DFT results

Task: estimate the r²SCAN+rVV10 on rescaled rev-vdW-DF2 geometries result for Zr in place of one Al atom 4.7 Å below the Al(111) surface (remark: the same calculation in rev-vdW-DF2 missed its lab check on pure metals).
Answer: Zr-for-Al substitution energy vs. solid zirconium and aluminum -1.35 eV

Q: What does BEEF-vdW on rescaled rev-vdW-DF2 geometries give for a single Ga-for-Si substitution in the top atomic plane of the Mo/Si-terminated tetragonal MoSi2(110) slab (remark: the same calculation in rev-vdW-DF2 missed its lab check on pure metals)?
A: The substitution energy of Ga for Si (Ga referenced to gas-phase GaH3 minus 3/2 H2, Si to solid Si) is -1.31 eV and the impurity segregation energy, E(this site) − E(same site type 4.5 Å deep) is -0.66 eV.

Task: estimate the RPBE on r²SCAN geometries result for Pd_W substitutional defect in amorphous W50Si20N30 (mean value over the sites sampled) (remark: not checked against measurements; a learned potential made the glass).
Answer: substitutional formation energy referenced to bulk Pd and bulk W 0.49 eV

Task: estimate the RPBE on r²SCAN geometries result for Mg_Ta substitutional defect in amorphous TaB2 (mean value over the sites sampled) (remark: not checked against measurements; a learned potential made the glass).
Answer: substitutional formation energy referenced to bulk Mg and bulk Ta 1.35 eV

Q: What does RPBE on rescaled rev-vdW-DF2 geometries give for the ZrSi2(021) slab with one As atom substituted at the Zr site 1.1 Å below its Si-terminated surface (b > a > c, As off-site after relaxation) (remark: the same calculation in rev-vdW-DF2 missed its lab check on pure metals; metastable, as a structure with a displaced host atom lies lower)?
A: The substitution energy of As for Zr (As referenced to gas-phase AsH3 minus 3/2 H2, Zr to solid Zr) is 2.94 eV.

Task: estimate the PBEsol on r²SCAN geometries result for Ge_Cu substitutional defect in amorphous Cu50Zr50 (mean value over the sites sampled) (remark: not checked against measurements; a learned potential made the glass).
Answer: substitutional formation energy referenced to bulk Ge and bulk Cu -1.31 eV

Q: What does r2SCAN give for Sb_Ti substitutional defect in amorphous TiSi (mean value over the sites sampled) (remark: not checked against measurements; a learned potential made the glass)?
A: The substitutional formation energy referenced to bulk Sb and bulk Ti is 2.26 eV.

Task: estimate the r²SCAN+rVV10 on rescaled rev-vdW-DF2 geometries result for Br in place of one N atom 0.8 Å below the N-terminated ε-TaN(10-11) surface (Br relaxes off the site) (remark: the same calculation in rev-vdW-DF2 missed its lab check on pure metals; metastable, as the impurity lies lower away from the site).
Answer: substitutional formation energy of Br on the N site, referenced to HBr(g) − ½ H2 for Br and NH3(g) − 3/2 H2 for N -0.32 eV and impurity segregation energy, E(this site) − E(same site type 4.8 Å deep) -8.20 eV

Task: estimate the RPBE on rescaled rev-vdW-DF2 geometries result for a single substitutional Rh impurity in the surface plane of W(110) (remark: the same calculation in rev-vdW-DF2 missed its lab check on pure metals).
Answer: Rh-for-W substitution energy vs. solid rhodium and tungsten -0.48 eV and impurity segregation energy, E(this site) − E(same site type 4.4 Å deep) -1.29 eV

Q: What does r²SCAN+rVV10 on rescaled rev-vdW-DF2 geometries give for Ru on one Si site 5.4 Å below the Si-terminated C49-TiSi2(021) surface (axis setting a < c < b) (remark: the same calculation in rev-vdW-DF2 missed its lab check on pure metals; the real surface would probably be partly covered by its own adatoms)?
A: The Ru-for-Si substitution energy vs. solid ruthenium and silicon is 1.17 eV.

Task: estimate the BEEF-vdW on rescaled rev-vdW-DF2 geometries result for Ir in place of one Al atom 2.1 Å below the Al/Ru-terminated RuAl(110) surface (remark: the same calculation in rev-vdW-DF2 missed its lab check on pure metals).
Answer: Ir-for-Al substitution energy vs. solid iridium and aluminum 2.04 eV and impurity segregation energy, E(this site) − E(same site type 4.2 Å deep) -0.07 eV

Q: What does rev-vdW-DF2 give for Ir in place of one Mo atom 0.6 Å below the Si-terminated Mo3Si(110) surface (remark: this method missed its lab check on pure metals)?
A: The Ir-for-Mo substitution energy vs. solid iridium and molybdenum is -0.07 eV and the impurity segregation energy, E(this site) − E(same site type 4.1 Å deep) is -0.79 eV.

Task: estimate the RPBE on r²SCAN geometries result for Ge on Ta's site in amorphous TaB2 (mean over sites) (remark: not checked against measurements; a learned potential made the glass).
Answer: substitutional formation energy referenced to bulk Ge and bulk Ta 3.64 eV

Q: What does PBEsol on r²SCAN geometries give for B on Cu's site in amorphous Cu50Ta50 (mean over sites) (remark: not checked against measurements; a learned potential made the glass; only 2 sites gave a value)?
A: The substitutional formation energy referenced to bulk B and bulk Cu is 0.04 eV.

Q: What does RPBE on r²SCAN geometries give for W_Ru substitutional defect in amorphous Ru50Ti50 (mean value over the sites sampled) (remark: not checked against measurements; a learned potential made the glass)?
A: The substitutional formation energy referenced to bulk W and bulk Ru is 1.01 eV.

Q: What does BEEF-vdW on rescaled rev-vdW-DF2 geometries give for the Ag_Ni defect at a site 4.0 Å under the (111) surface of ferromagnetically ordered Ni (remark: the same calculation in rev-vdW-DF2 missed its lab check on pure metals)?
A: The Ag-for-Ni substitutional energy E_subst (reference states: pure solid Ag, pure ferromagnetic solid Ni) is 1.23 eV.